First-principles data

Ca2PdAl3 [R-3m] by r²SCAN => energy of formation -0.6 eV/atom
inverse Heusler Ti2CoGa by PBEsol => energy of formation -0.3 eV/atom
SrO [P6_3/mmc], P63/mmc starting geometry by PBEsol => energy of formation -2.7 eV/atom; vs experimental value: SrO (NaCl type, Fm-3m): formation enthalpy = -592 kJ/mol (298 K)
MoSnS4 [I-4] by PBEsol => energy of formation -0.3 eV/atom
Sn3PbGe4Si4 [P1] by PBEsol => energy of formation 0.1 eV/atom
CaZn2Ag2 [I4/mmm] by PBEsol => energy of formation -0.2 eV/atom
Sc2Ni2Zn [Immm] by MS-PBEl (remark: doubtful: it includes the strain energy of another functional's geometry) => energy of formation -0.5 eV/atom
SnSi3 [Pmmn] by PET-OMat-S (machine-learned potential) => energy of formation 0.1 eV/atom